Calculated properties

ScTaN2 [P63/mmc] was studied in WC, where its DOS within ~0.2 eV of E$_F$ equals 0.017 states/eV per atom.

the strontium titanium niobium oxide Sr$_2$TiNbO$_6$ [Fm$\bar{3}$m, cubic] (+1% uniaxial strain along [110]) was studied in DFT (PBEsol), where its DOS within ~0.2 eV of E$_F$ equals 0.205 states/eV per atom, its E(ε) − E(0) equals 0.907 meV atom⁻¹ and its applied uniaxial stress (σ > 0 for tension) equals 2.421 GPa.

the Pd-Ir compound PdIr [R$\bar{3}$m, rhombohedral] (+2.4% biaxial strain in the (0001) plane, other dimensions held) was studied in PW91, where its DOS within ~0.2 eV of E$_F$ equals 1.237 states/eV per atom and its Fermi velocity averaged over the Fermi surface equals 3.982 10⁵ m/s.

Within DFT (PBEsol), the tantalum niobium nitride TaNb$_4$N$_5$ [P$\bar{6}$m2, hexagonal] (+2% uniaxial strain along [11-20]) is found to have a DOS within ~0.2 eV of E$_F$ of 0.097 states/eV per atom, an E(ε) − E(0) of 6.408 meV atom⁻¹ and an applied uniaxial stress (σ > 0 for tension) of 9.890 GPa.

Within DFT (PBEsol), a 2D sheet of tantalum titanium sulfide Ta$_4$TiS$_{10}$ is found to have a DOS within ~0.2 eV of E$_F$ of 0.642 states/eV per atom.

Within DFT (r2SCAN), PtNiAl3 [P3m1] (-1.5% biaxial strain in the (11-20) plane) is found to have a DOS within ~0.2 eV of E$_F$ of 0.192 states/eV per atom, an E(ε) − E(0) of 6.766 meV atom⁻¹ and an average in-plane normal stress (+ tensile, − compressive) of -5.005 GPa.

Nb$_2$CSi [Pmmn, orthorhombic] was studied in DFT (PBEsol), where its DOS within ~0.2 eV of E$_F$ equals 0.551 states/eV per atom.

Within DFT (PBE), the copper gold oxide CuAuO$_2$ [R$\bar{3}$m, rhombohedral] (at 6 GPa) is found to have a DOS within ~0.2 eV of E$_F$ of 0.752 states/eV per atom, a Fermi velocity averaged over the Fermi surface of 2.854 10⁵ m/s, a spin polarization P close to the Fermi level of 9.68 % and a largest local magnetic moment (spin contribution) of 0.563 Bohr magnetons.

Within DFT (PBE), rock salt EuS [Fm$\bar{3}$m, cubic] (+1.6% uniaxial strain along [111], other dimensions held) (remark: doubtful) is found to have a DOS within ~0.2 eV of E$_F$ of 0.716 states/eV per atom and a spin polarization P close to the Fermi level of 83.41 %.

Within optB88-vdW, the hafnium molybdenum nitride HfMo$_3$N$_4$ [P$\bar{3}$m1, trigonal] (-4.5% biaxial strain in the (0001) plane, other dimensions held) is found to have a DOS within ~0.2 eV of E$_F$ of 0.332 states/eV per atom.

Within DFT (PBEsol), the Ag-Cu-Sn compound Ag$_5$CuSn$_2$ [Pm, monoclinic] (-0.5% uniaxial strain along [001]) is found to have a DOS within ~0.2 eV of E$_F$ of 0.262 states/eV per atom.

Within DFT (PBE), W3Mo2 [C2/m] (+1% biaxial strain in the (010) plane) is found to have a DOS within ~0.2 eV of E$_F$ of 0.532 states/eV per atom, an E(ε) − E(0) of 4.394 meV atom⁻¹ and an average in-plane normal stress (+ tensile, − compressive) of 4.607 GPa.

Within DFT (LDA), B2 FeRh [Pm-3m] is found to have a DOS within ~0.2 eV of E$_F$ of 1.151 states/eV per atom, a Fermi velocity averaged over the Fermi surface of 2.841 10⁵ m/s, a spin polarization P close to the Fermi level of -70.64 % and a largest local magnetic moment (spin contribution) of 3.126 Bohr magnetons. In the lab, it shows an ordered moment of 3.17 μB (CsCl type, for Fe, ferromagnetic state above 320 K, near-equiatomic).

Within PBE+D3(BJ), Si$_3$C [R3m, rhombohedral] is found to have a DOS within ~0.2 eV of E$_F$ of 0.196 states/eV per atom and a Fermi velocity averaged over the Fermi surface of 7.513 10⁵ m/s.

the titanium silicide TiSi [Cmmm, orthorhombic] (+2.4% biaxial strain in the (100) plane, other dimensions held) was studied in DFT (PBEsol), where its DOS within ~0.2 eV of E$_F$ equals 0.595 states/eV per atom, its E(ε) − E(0) equals 14.48 meV atom⁻¹ and its average in-plane normal stress (+ tensile, − compressive) equals 6.731 GPa.

the Fe-Co-Al compound Fe$_2$CoAl [P4/mmm, tetragonal] was studied in DFT (PBE), where its DOS within ~0.2 eV of E$_F$ equals 0.835 states/eV per atom, its Fermi velocity averaged over the Fermi surface equals 2.345 10⁵ m/s, its spin polarization P close to the Fermi level equals -67.63 %, its elastic tensor component C$_{11}$ equals 180.7 GPa, its elastic tensor component C$_{12}$ equals 180.5 GPa and its elastic tensor component C$_{13}$ equals 141.4 GPa.

Si$_2$C$_3$ [R3m, rhombohedral] was studied in DFT (r2SCAN) (remark: doubtful), where its DOS within ~0.2 eV of E$_F$ equals 0.136 states/eV per atom.

Within DFT (LDA), Ge$_3$C [R3m, rhombohedral] is found to have a DOS within ~0.2 eV of E$_F$ of 0.158 states/eV per atom.

Within DFT (r2SCAN), CoNiPBr [P3m1, trigonal] (remark: doubtful) is found to have a DOS within ~0.2 eV of E$_F$ of 0.471 states/eV per atom and a spin polarization P close to the Fermi level of -40.26 %.

Within revPBE, the Co-Ag-Cu compound Co$_4$AgCu$_3$ [I4/mmm, tetragonal] is found to have a DOS within ~0.2 eV of E$_F$ of 0.946 states/eV per atom, a spin polarization P close to the Fermi level of -69.06 % and a largest local magnetic moment (spin contribution) of 1.776 Bohr magnetons.

the Lu-Hg-Sn compound LuHgSn [F$\bar{4}$3m, cubic] (on the lattice of LuAuSn) was studied in optB88-vdW, where its DOS within ~0.2 eV of E$_F$ equals 0.584 states/eV per atom and its Fermi velocity averaged over the Fermi surface equals 5.979 10⁵ m/s.

the Ir-Cd compound Ir$_4$Cd [R$\bar{3}$m, rhombohedral] was studied in LAK, where its DOS within ~0.2 eV of E$_F$ equals 0.857 states/eV per atom.

Ga$_2$NP [R3m, rhombohedral] (on the lattice of Al2NP) was studied in DFT (PBE), where its DOS within ~0.2 eV of E$_F$ equals 0.075 states/eV per atom.

Within DFT (PBE), the Fe-Co-Au compound Fe$_2$Co$_3$Au$_3$ [P$\bar{4}$m2, tetragonal] is found to have a DOS within ~0.2 eV of E$_F$ of 0.833 states/eV per atom, a spin polarization P close to the Fermi level of -64.59 % and a largest local magnetic moment (spin contribution) of 2.976 Bohr magnetons.

Within DFT (PBEsol), CoP [Pnma] is found to have a DOS within ~0.2 eV of E$_F$ of 0.517 states/eV per atom.

Within DFT (PBE), In$_3$PSb$_2$ [P3m1, trigonal] (remark: doubtful) is found to have a DOS within ~0.2 eV of E$_F$ of 0.052 states/eV per atom.

the chromium manganese aluminum nitride CrMn$_2$AlN [P4/mmm, tetragonal] (on the lattice of CrMn2GaN) was studied in DFT (LDA), where its DOS within ~0.2 eV of E$_F$ equals 0.964 states/eV per atom, its spin polarization P close to the Fermi level equals 6.78 % and its largest local magnetic moment (spin contribution) equals 0.950 Bohr magnetons.

the tungsten titanium silicide WTi$_3$Si$_4$ [Pmm2, orthorhombic] (-0.5% uniaxial strain along [001]) was studied in DFT (PBEsol) (remark: doubtful: the average over energy may be far from the value at the Fermi level itself, and can even change the other way), where its DOS within ~0.2 eV of E$_F$ equals 0.493 states/eV per atom.

Within RPBE, HgSnGeO [R3m] is found to have a DOS within ~0.2 eV of E$_F$ of 0.155 states/eV per atom and a Fermi velocity averaged over the Fermi surface of 4.284 10⁵ m/s.

Within rVV10, the Ni-Pd compound Ni$_3$Pd [Pmmn, orthorhombic] (no spin) is found to have a DOS within ~0.2 eV of E$_F$ of 3.150 states/eV per atom.

Within DFT (PBEsol), the barium lead tin selenide Ba$_2$PbSnSe$_6$ [P4/mmm, tetragonal] (remark: doubtful) is found to have a DOS within ~0.2 eV of E$_F$ of 0.591 states/eV per atom.

Within WC, the tantalum niobium phosphide Ta$_2$NbP$_3$ [P$\bar{6}$, hexagonal] is found to have a DOS within ~0.2 eV of E$_F$ of 0.401 states/eV per atom.